DFT results

With r2SCAN+rVV10, we obtain for a C atom (in C2H5; bonded to 2 H and C, and to Al of the surface; one of 2 alike) of the adsorbed product of the step ZnEt* → Zn* + Et* (earlier: ZnEt2 dissociates at its bond to Et) on uncovered (111) face of aluminum (surface concentration Γ = 0.91 nm⁻²) (remark: the product may have lower forms) a C–H bond length of 1.10 Å, a C–C bond length of 1.53 Å, a C–Al bond length to the surface of 2.01 Å and a perpendicular height above the outermost heavy atom of the adsorbate-free substrate of 2.6 Å.
Calculations on a C atom (bonded to 2 H and C) of intact adsorbed C2H4 on fluorinated (001) surface of monoclinic HfO2 with a bridging F coverage of 7.6 nm⁻² (surface concentration Γ = 0.95 nm⁻²) with r2SCAN+rVV10 (remark: one of several forms of this termination; the surface is metastable, as it has a lower form) yield a C–H bond length of 1.08 Å, a C–C bond length of 1.33 Å and a perpendicular height above the outermost heavy atom of the adsorbate-free substrate of 1.9 Å.
Calculations on a C atom (bonded to 2 H, O and C) of intact adsorbed EtOH on hydroxylated α-Al2O3(0001) surface with 5.1 terminal and 5.1 bridging OH groups per nm² (surface concentration Γ = 0.73 nm⁻²) with r2SCAN+rVV10 (remark: a bond of the surface opens) yield a C–H bond length of 1.09 Å, a C–O bond length of 1.45 Å, a C–C bond length of 1.51 Å and a perpendicular height above the outermost heavy atom of the adsorbate-free substrate of 1.2 Å.